Calculated properties

Calculations on the ligand-elimination step WBr* + H* → W* + HBr* on W(110) with rev-vdW-DF2 yield a W-Br distance in the transition state (breaking bond) of 3.50 Å, a Br-H distance in the transition state (forming bond) of 1.47 Å, a magnitude of the transition state's imaginary frequency (rigid slab) of 74 cm-1, a net Bader charge on the adsorbate in the transition state of -0.20 e and a zero-point correction to the forward barrier of -0.02 eV.